Within DFT (r2SCAN), RbBa2Nb3O10 [Cmcm] is found to have a net magnetic moment μ of 0.00 μB/atom.
W2NiB2 [Immm] was studied in DFT (r2SCAN), where its net magnetic moment μ equals 0.00 μB/atom.
Within r²SCAN+rVV10, pyrite-type MgTe2 is found to have a net magnetic moment μ of 0.00 μB/atom.
Sr2TaO3N [Immm] was studied in hybrid DFT (HSE06), where its net magnetic moment μ equals 0.00 μB/atom.
YRu2SiC [Cmcm] was studied in DFT (r2SCAN), where its net magnetic moment μ equals 0.00 μB/atom.
HgWO4 [I41/amd] was studied in hybrid DFT (HSE06), where its net magnetic moment μ equals 0.00 μB/atom.
KNa2Nb3O9 [P3c1] was studied in r²SCAN+rVV10, where its net magnetic moment μ equals 0.00 μB/atom.
Within DFT (r2SCAN), Rb2(N3)Br [I4/mcm] is found to have a net magnetic moment μ of 0.00 μB/atom.
Mg3Ni2CuH3 [P-3m1] was studied in DFT (r2SCAN), where its net magnetic moment μ equals 0.00 μB/atom.
Th2COCl2 [P-4m2] was studied in r²SCAN+rVV10, where its net magnetic moment μ equals 0.00 μB/atom.
Within DFT (r2SCAN), tetragonal Ag2HgI4 is found to have a net magnetic moment μ of 0.00 μB/atom.
Within DFT-PBE, Au3Tl2Bi [P3m1] is found to have a net magnetic moment μ of 0.00 μB/atom.
Within r²SCAN+rVV10, SrPdBi [Pnma] is found to have a net magnetic moment μ of 0.00 μB/atom.
Within r²SCAN+rVV10, Cs2GeI4 [I4/mmm] is found to have a net magnetic moment μ of 0.00 μB/atom.
Within DFT (r2SCAN), Au3Zn2Sn [P-3m1] is found to have a net magnetic moment μ of 0.00 μB/atom.
Within DFT (r2SCAN), KPH2 [Imm2] is found to have a net magnetic moment μ of 0.00 μB/atom.
Hg2(BF4)F [Imm2] was studied in rev-vdW-DF2, where its net magnetic moment μ equals 0.00 μB/atom.
Within DFT-PBEsol, NaYPd2Bi2 [P63/mmc] is found to have a net magnetic moment μ of 0.00 μB/atom.
Sr2MgH6 [P-3m1] was studied in DFT (r2SCAN), where its net magnetic moment μ equals 0.00 μB/atom.
RbAg2PO4 [I-42m] was studied in DFT (r2SCAN), where its net magnetic moment μ equals 0.00 μB/atom.
LiYbGa4 [P-6m2] was studied in DFT (r2SCAN), where its net magnetic moment μ equals 0.00 μB/atom.
Within DFT (r2SCAN), Sc(IO3)(SeO3) [P3] is found to have a net magnetic moment μ of 0.00 μB/atom.
Within r²SCAN+rVV10, NbSBr3 [C2] is found to have a net magnetic moment μ of 0.00 μB/atom.
KF3 [P4/mbm] was studied in r²SCAN+rVV10, where its net magnetic moment μ equals 0.00 μB/atom.
KF [Cmcm] was studied in DFT (r2SCAN), where its net magnetic moment μ equals 0.00 μB/atom.
Within DFT (r2SCAN), PdPt2H2 [P-3m1] is found to have a net magnetic moment μ of 0.00 μB/atom.
Th3Pt2AuAl3 [P-62m] was studied in DFT (r2SCAN), where its net magnetic moment μ equals 0.00 μB/atom.
Na2PtS2 [Immm] was studied in r²SCAN+rVV10, where its net magnetic moment μ equals 0.00 μB/atom.
Within DFT (r2SCAN), Sr3Al2Ge2 [Immm] is found to have a net magnetic moment μ of 0.00 μB/atom.
Within r²SCAN+rVV10, Sr2GaH7 [P42/m] is found to have a net magnetic moment μ of 0.00 μB/atom.
Within DFT-PBEsol, Lu2YCu [P4/mmm] is found to have a net magnetic moment μ of 0.00 μB/atom.
LaNiF7 [P312] was studied in r²SCAN+U, where its net magnetic moment μ equals 0.00 μB/atom.